crystal & symmetry & system & method & remark & result \\
\hline
Mo(N(CH3)2)(NH2) adsorbed on Mo/N-terminated β-Mo2N(001) & - & - & optB88-vdW//rev-vdW-DF2 & the same calculation in rev-vdW-DF2 missed its lab check & formation energy (against Mo(s), CH4(g), NH3(g) and H2(g)) 0.11 eV \\
splitting of SiBr₃CH₃* into SiBr₃* and CH₃* on the NbSi₂(101̄2) surface with silicon as the outermost layer & - & - & harmonic transition-state theory on RPBE//rev-vdW-DF2 & only an estimate, as no saddle converged; further bonds break past the saddle & log10 of the backward rate constant in s⁻¹ (300 °C, per site at unit coverages) -6.0; log10 of the reaction probability per collision from the gas (300 °C) -23.5 \\
gaseous GeHEt & - & name: ethylhydridogermanium & PBE0-D3(BJ)//ωB97X-D3(BJ) & not checked against measurements & vertical ionization energy 8.47 eV; adiabatic ionization energy 8.06 eV; vertical electron affinity 0.80 eV; adiabatic electron affinity 0.88 eV; anion vertical detachment energy 0.92 eV \\
AlN(10-10), with one NH2 on each top Al and one H on each top N & - & reaction N-AlEt2* + N2H4 → N-AlEt(NHNH2)* + C2H6 (co-reactant's ligand exchange; following N-H* + AlEt3 → N-AlEt2* + C2H6; the grafted Al is bonded to one N and one NH2 of the surface), 0.93 nm² cell & r²SCAN+rVV10 & not checked against measurements & adsorption energy before reaction (negative if bound) -0.54 eV; reaction energy (from the separated reactants to the separated products) -0.98 eV; reaction energy (from the separated reactants to the separated products, at the best site found) -1.30 eV; reaction energy (from the separated reactants to the adsorbed products, before desorption) -1.16 eV; desorption energy of the gaseous product 0.18 eV \\
bare W(110) & - & reaction [C5H7O2]* + Ru(EtCp)2 → EtCp* + [C5H7O2]Ru(EtCp)* (Ru(EtCp)2 = bis(ethylcyclopentadienyl)ruthenium) at a full inhibitor layer of acetylacetone (enol) (bound by Hacac → C5H7O2* + ½ H2; 2.7 per nm²), 1.48 nm² cell, gas at 10 Pa & transition-state theory on optB88-vdW//r²SCAN+rVV10 & not checked against measurements; from a constrained structure, not a true saddle; the final products' energy is unknown; with estimated vibrations & log10 of the net rate per site in s⁻¹, ignoring competing reactions (150 °C) -51.9; log10 of the net rate per site in s⁻¹, ignoring competing reactions (250 °C) -42.3; log10 of the net rate per site in s⁻¹, ignoring competing reactions (350 °C) -35.8 \\
coherently strained Ag film on clean Ti-terminated TiN(111) & - & 1 monolayer & r²SCAN+rVV10 & the slab's magnetism may be an artefact & work function 4.04 eV; shortest distance from the first layer to substrate Ti 2.85 Å; Bader charge per atom of the first layer -0.47 e; magnitude of the top layer's Hirshfeld spin moment per atom 0.00 μB; top layer's d-band centre relative to the Fermi level -4.62 eV \\
amorphous InGaZnO4 of low density (4.75 g/cm³) & - & O atom (bonded to 1 In, 1 Ga and 2 Zn at 1.97 to 2.23 Å), defect-free, quenched sample 5 & DFT (r2SCAN) & such values missed their lab check; a learned potential made the glass & quadrupole coupling C_Q of ¹⁷O -2.11 MHz; field-gradient asymmetry η 0.46 \\
O-deficient, Sb-doped monoclinic Hf₀.₅Zr₀.₅O₂ (P21/c), 6.25% of cation sites holding Sb and 1.56% of O sites empty for charge neutrality & - & stress-free, one quasi-random Hf15Zr15Sb2O63 cell & hybrid DFT (HSE06) & not checked against measurements & mean optical permittivity 4.48 \\
NH₄⁺-assisted cleavage by F⁻ of the Si–O bond in a Si(OSiH₃)₃-OH cluster representing SiO₂ in water & - & 3 further explicit waters, etchant at 1 mol/L, its parts already together, associative path & PBE0-D3(BJ)/SMD//B3LYP-D4 & this method missed its lab check & Gibbs energy of the reactant complex relative to the separated reactants (25 °C) 11.1 kJ/mol; Gibbs energy of the first transition state relative to the separated reactants (Si-F forms, 25 °C) 48.5 kJ/mol; Gibbs energy of the first intermediate relative to the separated reactants (adduct, 25 °C) 28.7 kJ/mol; Gibbs energy of the second intermediate relative to the separated reactants (adduct, 25 °C) 53.8 kJ/mol; Gibbs energy of the third transition state relative to the separated reactants (Si-O breaks, 25 °C) 72.3 kJ/mol; Gibbs energy of the product complex relative to the separated reactants (25 °C) 28.8 kJ/mol \\
Rh & Fm3̄m & freestanding 1.1 nm (111) film, 5 atomic layers, with 8 Cl atoms/nm² adsorbed in an ordered layer on the top face, 300 K, current along [10-1] & DFT (r2SCAN) & not checked against measurements; the adsorbed atoms are so close that they probably repel and overlap & ballistic conductance per width 21.5 G₀/nm; ballistic conductance per cross-sectional area 1.52 ×10¹⁵ S/m²; ratio to the bulk's ballistic conductance per area 0.657; ratio to the bulk's conductivity (at the same constant relaxation time) 0.439 \\
model 2 of the a-SiO₂/a-InGaZnO₄ interface with a nearby O vacancy and added S & - & 0.5 Å into the amorphous InGaZnO4 from interface 1 & hybrid DFT (HSE06) & one site in one model; includes a wider rearrangement of the stack; a lower structure may be missing; not checked against measurements & passivation reaction energy (negative if exothermic) exchanging atoms with orthorhombic S8 (Fermi level at mid-gap of amorphous InGaZnO4) 0.50 eV; passivation reaction energy (negative if exothermic) from H2S, releasing H2 (Fermi level at mid-gap of amorphous InGaZnO4) 0.92 eV \\
α-cristobalite SiO2(101) with 4.9 F per nm² & - & etch step (*O)SiF3 + COF2(g) → *OCOF + SiF4(g) (COF2 breaking the last Si-O back bond; once the site has reacted with 2 HF), 1.63 nm² cell & rev-vdW-DF2//r²SCAN+rVV10 & not checked against measurements & adsorption energy before reaction (negative if bound) -0.36 eV; reaction energy (from the separated reactants to the separated products) -0.11 eV; reaction energy (from the separated reactants to the separated products, at the best site found) -0.28 eV; reaction energy (from the separated reactants to the adsorbed products, before desorption) -0.33 eV \\
bare Pt(111) surface & - & reaction Hf(MeCp)2Me2 → Hf(MeCp)2Me* + Me* (Hf(MeCp)2Me2 = dimethylbis(methylcyclopentadienyl)hafnium), 1.07 nm² cell, gas at 10 Pa & transition-state theory on rev-vdW-DF2//r²SCAN+rVV10 & this method missed its lab check on sticking probabilities; a lower, reacted state exists; its electronic state is in doubt; with estimated vibrations & log10 of the net rate per site in s⁻¹, ignoring competing reactions (150 °C) 4.1; log10 of the net rate per site in s⁻¹, ignoring competing reactions (250 °C) 4.1; log10 of the net rate per site in s⁻¹, ignoring competing reactions (350 °C) 4.0; log10 of the net rate per site in s⁻¹, ignoring competing reactions (450 °C) 2.4 \\
the reaction Cu(cod)* → Cu* + cod* on Al-terminated θ-CuAl2(001) & - & cod: 1,5-cyclooctadiene & r²SCAN+rVV10//rev-vdW-DF2 & this method puts whole depositions too far uphill; the surface itself rearranges & reaction energy (each species adsorbed separately) 0.16 eV \\
gaseous SiEt(NMe2)3⁺ & - & doublet, cation of: tris(dimethylamino)(ethyl)silane & ωB97X-D3(BJ) & - & Hirshfeld charge on the Si atom 0.48 e; Hirshfeld charge on the ethyl ligand 0.01 e; least positive Hirshfeld charge on one dimethylamido ligand 0.01 e; most positive Hirshfeld charge on one dimethylamido ligand 0.28 e; Hirshfeld spin population on the Si atom 0.01; Hirshfeld spin population on the ethyl ligand 0.00 \\
scission of surface-bound SiHOH into surface-bound OH and SiH on Ru(101̄1) & - & - & optB88-vdW//rev-vdW-DF2 & not checked against measurements & reaction energy (each species adsorbed separately) -0.10 eV \\